Simulation summary

crystal	case	functional	remark	initial-state contribution to the O 1s binding energy shift from the average over O atoms in the defect-free film [eV]	initial-state ΔBE(O 1s) vs. the same atom without the defect [eV]
low-density amorphous structure of InGaZnO₄ at 4.75 grams per cubic centimetre	O atom (bonded to 1 In and 2 Ga; 2.76 Å from the defect) at interstitial H (charge -1; as a hydroxyl; nearest metals Zn at 2.6 Å, Zn at 2.6 Å, In at 2.7 Å, Ga at 2.8 Å and Ga at 3.1 Å)	r2SCAN	not checked against measurements; a learned potential made the glass; metals trap two of the electrons, and in HSE06 such forms are almost never as stable as charge +1; without the cell's charged background, about 0.2 eV higher per unit of positive charge; with the core hole its sign may differ	0.47	-0.07